With optB88-vdW, we obtain for the pyrite-type PdSe2(010) surface (12.0 Å thick) (remark: doubtful: it includes the strain energy of another functional's geometry) an E_surf of 0.33 J/m^2. With DFT (r2SCAN), we obtain for a (001)-oriented slab of AgMg6Pt5 (approximately 14 Å in thickness, {101}-oriented in the parent tetragonal frame, zinc in place of the outermost magnesium) a work function Φ of 4.74 eV. Calculations on Al2CoRh in No. 225 with DFT (PBEsol) yield a C44 of 127.1 GPa, a polycrystalline Poisson's ratio ν (Hill average) of 0.285, a vL (polycrystal) of 6.779 km s⁻¹, a transverse sound velocity vt of the polycrystalline aggregate of 3.715 km s⁻¹ and a Debye characteristic temperature from elastic data of 534.7 K. With EAM (force field), we obtain for Co4NiPt in No. 25 a G_Hill of 57.32 GPa, an aggregate Young's modulus Y (VRH) of 155.8 GPa, a polycrystalline Poisson's ratio ν (Hill average) of 0.359, a vL (polycrystal) of 4.725 km s⁻¹, a transverse sound velocity vt of the polycrystalline aggregate of 2.214 km s⁻¹ and a Debye characteristic temperature from elastic data of 327.9 K. With PET-OMAD-S (machine-learned potential), we obtain for Ge2In4Sr3 in No. 12 (remark: without LO-TO splitting) a highest phonon wavenumber at q = 0 (without LO–TO splitting) of 175 1/cm. Calculations on InGa3Se3S in R3m with rVV10 yield a calculated largest energy gap near the Fermi level of 0.266 eV and a calculated ε(lowest unoccupied) − ε(highest occupied) of 0.266 eV. With TM, we obtain for the NiPdSb(110) surface in No. 216 (4.1 Å thick) a work function Φ of 4.68 eV. With DFT (r2SCAN), we obtain for a neutral Ti vacancy in TiMo5Al2 in P-4m2 (32-atom cell, from the pure elements) a formation enthalpy of 4.01 eV. Calculations on the (11-20) surface of Ca2LuSbO6 in R-3 (8.6 Å film) with DFT (r2SCAN) yield an E_surf of 1.37 J/m^2. With PET-OMAD-S+D3(BJ) (machine-learned potential), we obtain for HfPtS3Se in Pm (remark: doubtful: it relaxed to a cell whose proportions differ from the given one's by over 8%; without LO-TO splitting) a highest phonon wavenumber at q = 0 (without LO–TO splitting) of 388 1/cm. Calculations on AuCu3O8Rb4 in No. 8 with DFT (r2SCAN) yield a cell volume per atom of 20.1 Å3/atom. With r²SCAN+D3(BJ), we obtain for a neutral missing Sr atom (13-fold site) in AgInSr6 in No. 12 (32-site supercell) a density of states within about 0.4 eV of the Fermi energy of 0.957 states/eV per atom. Calculations on the NiO3Sn(10-11) surface in No. 148 (8.6 Å thick) with SOGGA (remark: doubtful: it includes the strain energy of another functional's geometry) yield an E_surf of 1.44 J/m^2. Calculations on As2CuLuZn in No. 156 with DFT (PBEsol) yield a density of states within about 0.2 eV of the Fermi energy of 0.077 states/eV per atom. With DFT (r2SCAN), we obtain for the AlAuNb(11-20) surface in No. 194 (8.8 Å thick) a density of states within about 0.2 eV of the Fermi energy of 0.668 states/eV per atom. Calculations on CoRuTaZn in No. 216 with DFT (PBEsol) yield a density of states within about 0.2 eV of the Fermi energy of 0.163 states/eV per atom, an average Fermi velocity of 3.622 10⁵ m/s, a G_Hill of 100.3 GPa, an aggregate Young's modulus Y (VRH) of 264.4 GPa, a C11 of 344.2 GPa and a C12 of 189.3 GPa. Calculations on LiMgN3SiSr in No. 12 with DFT (PBEsol) yield a one-third of the trace of the high-frequency dielectric tensor of 4.927 and a long-wavelength index of refraction (isotropic average) of 2.220. Calculations on the zircon-type HoO4V(100) surface (7.1 Å thick) with SevenNet-0 (machine-learned potential) yield an E_surf of 0.51 J/m^2. With DFT (r2SCAN), we obtain for the CoMoNbTi(100) surface in No. 44 (9.6 Å thick) a density of states within about 0.2 eV of the Fermi energy of 1.090 states/eV per atom. With optB88-vdW, we obtain for the CuMoO4-III(010) surface (4.8 Å thick) (remark: not the ground state; doubtful: it includes the strain energy of another functional's geometry) an E_surf of 0.63 J/m^2. Calculations on Ge2SbSeTe2 in No. 6 with TM yield a density of states within about 0.4 eV of the Fermi energy of 0.237 states/eV per atom. With SG4, we obtain for CSc2 in No. 164 a density of states within about 0.4 eV of the Fermi energy of 0.833 states/eV per atom. With CAM-B3LYP, we obtain for Y substituting for Mg in MgMoN2 in P63/mmc (1 in 8) a calculated ε(lowest unoccupied) − ε(highest occupied) of 0.000 eV. With BLYP, we obtain for the CaCl6CsSb(11-20) surface in No. 149 (3.5 Å thick) a calculated smallest direct gap of 2.603 eV. Calculations on neutral H in an interstitial position in CGa2NSc4 in No. 164 (32-site supercell) with DFT (r2SCAN) yield a density of states within about 0.4 eV of the Fermi energy of 0.368 states/eV per atom. With TM, we obtain for the B2Cr(11-20) surface in No. 166 (8.7 Å thick) a net spin moment of 0.18 Bohr magnetons per atom. Calculations on the Ge4ScTi(010) surface in No. 38 (9.3 Å thick) with DFT (r2SCAN) yield an average nearest-neighbor distance of 2.614 Å, a z_max − z_min of the slab's atomic positions of 7.814 Å and a minimum distance between any two atoms of 2.469 Å. With DFT (r2SCAN), we obtain for a (110) film of NbMo (about 9 Å thick, with Ta for the outermost Nb) a work function Φ of 4.62 eV. Calculations on the PdRu5Zr6(001) surface in No. 71 (6.9 Å thick) with HISS yield a density of states within about 0.2 eV of the Fermi energy of 0.528 states/eV per atom. With PET-OMat-S (machine-learned potential), we obtain for P6Pt4Sr in No. 15 an E_f of -0.83 eV atom⁻¹. With DFT (PBEsol), we obtain for the (100) surface of ScTaCo2Bi2 in Pmn21 (8.6 Å film) an ionization energy of 4.14 eV. With DFT (r2SCAN), we obtain for the PdRb2Se2(100) surface in No. 71 (3.8 Å thick) a work function Φ of 3.47 eV.